Computed values

rev-vdW-DF2 on r²SCAN+rVV10 geometries predicts that one Zr adatom on a free-standing one-layer h-BN sheet with a single B vacancy whose 3 rim atoms are O in place of the host atoms (remark: not checked against measurements; the highest hop lies on one face, not in the crossing; assumes that the spin changes freely) has a barrier to pass through the sheet from its deepest site of 1.75 eV.
rev-vdW-DF2 on r²SCAN+rVV10 geometries gives one N atom on free-standing pristine hexagonal bilayer SiO2 (remark: r2SCAN+rVV10 missed the one such barrier measured; the atom probably desorbs more easily than it passes; a lower state that displaces an atom of the sheet isn't counted; partly strain, at r2SCAN+rVV10's lattice constant) a barrier to pass through the sheet from its deepest site of 0.42 eV.
HSE06+rVV10 on r²SCAN+rVV10 geometries gives Ta adatom on suspended single-layer 1H-MoS₂ with a single Nb_Mo substitution (remark: not checked against measurements; assumes that the spin changes freely; a lower state that displaces an atom of the sheet isn't counted) a barrier to pass through the sheet from its deepest site of 1.84 eV.
r²SCAN+rVV10 gives isolated Al atom on a suspended pristine 1T-PtSe₂ monolayer (remark: not checked against measurements; may not be converged) a barrier to pass through the sheet from its deepest site of 2.27 eV.
r²SCAN+rVV10 gives one Cr atom on free-standing monolayer 1H-MoTe2 with one Mo vacancy (remark: not checked against measurements; leaving the opening costs more) a barrier to pass through the sheet from its deepest site of 4.47 eV.
HSE06+rVV10 on r²SCAN+rVV10 geometries predicts that one vanadium atom on free-standing monolayer 1H-WSe₂ with one tungsten vacancy (remark: not checked against measurements; leaving the opening costs more) has a barrier to pass through the sheet from its deepest site of 5.68 eV.
HSE06+rVV10 on r²SCAN+rVV10 geometries gives one Rh atom on free-standing monolayer GaS with one S vacancy in the upper face (remark: not checked against measurements; leaving the opening costs more) a barrier to pass through the sheet from its deepest site of 4.20 eV.
rev-vdW-DF2 predicts that one Ga atom on suspended single-layer 1H-TaS₂ containing one Ta vacancy (remark: not checked against measurements) has a barrier to pass through the sheet from its deepest site of 2.15 eV.